## Ru(0001), with a quarter layer of O in hcp hollows (2×2), O atom (bonded to W, and to Ru of the surface) of intact adsorbed WOCl4, coverage 0.99 per nm²
r²SCAN on r²SCAN+rVV10 geometries results
remark: at best metastable, as a reacted form is lower
Bader charge of O (ground state): -0.89 e
Bader charge of O (with the core hole, counting its charge): -0.64 e
adsorbate's gain of Bader electrons with the core hole (which overstates the charge transfer): 0.80

## m-HfO2, Y(Hf)–V(O) complex, q = +1, 3-fold coordinated O site, host O–Hf bond lengths 2.04–2.14 Å
DFT-r2SCAN results
Bader charge of O (mean over 3 atoms 3.1 Å from the defect's centre): -1.33 e
Bader charge of O (mean over 2 atoms 3.2 Å from the defect's centre): -1.37 e
Bader charge of Hf (one atom 3.2 Å from the defect's centre): 2.60 e
Bader charge of O (one atom 3.3 Å from the defect's centre): -1.36 e
Bader charge of O (one atom 4.1 Å from the defect's centre): -1.36 e
Bader charge of Hf (one atom 4.4 Å from the defect's centre): 2.65 e